PBEsol predicts that KCdFBrCl (space group Pm) (Pm order with 43% unlike pairs) has a ΔE relative to the Pm ordered structure (57% unlike pairs) of 1.176 meV/atom.
r2SCAN predicts that BaSrCuAsO (space group Pm) (Pm order with 64% unlike pairs) (remark: doubtful: a label or description may not fit the structure that was computed) has a ΔE relative to the Pm ordered structure (57% unlike pairs) of 6.427 meV/atom.